First-principles data

Crystal & Space group & Theory & Result \\
\hline
beta-iron(II) molybdate(110) slab & - & r²SCAN+U+rVV10 & ionization potential 5.3 eV \\
(02$\bar{2}$1) Al$_{2}$Fe$_{4}$WTi surface & R3m, #160 & DFT-r2SCAN & surface energy 2.3 J/m² \\
Al$_{3}$AuP$_{2}$Te$_{2}$ & P$\bar{4}$m2, #115 & r²SCAN+rVV10 & density 4.99 g/cm³; energy above competing phases 84 meV/atom; cohesive energy 3.85 eV/atom \\
(210) IrFeSi surface & Pnma, #62 & DFT-r2SCAN & surface energy 1.9 J/m² \\
InMg$_{8}$Te$_{6}$Se$_{3}$ & P1, #1 & HSEsol & volume 31 Å³ per atom \\
(11$\bar{1}$) WY$_{2}$C$_{2}$ surface & C2/c, #15 & DFT-r2SCAN & work function 3.3 eV \\
Ca$_{9}$(OH)$_{16}$Te·H$_{2}$O & Cm, #8 & r²SCAN+rVV10 & net magnetic moment 0.0 μB per atom \\
Rb$_{4}$Ba$_{4}$TiNb$_{2}$WO$_{17}$ & P1, #1 & DFT-r2SCAN & bulk modulus 45 GPa \\
VBiPbO$_{5}$ & C2/m, #12 & DFT-r2SCAN & volume 15 Å³ per atom \\
BiNaTe$_{2}$ & R$\bar{3}$m, #166 & r²SCAN+rVV10 & formation energy -0.6 eV per atom \\
AlGaCa$_{2}$O$_{5}$ & Pnma, #62 & DFT-HSE06 & net magnetic moment 0.0 μB per atom \\
TiAlTlGeO$_{6}$ & C2, #5 & DFT-r2SCAN & net magnetic moment 0.0 μB per atom \\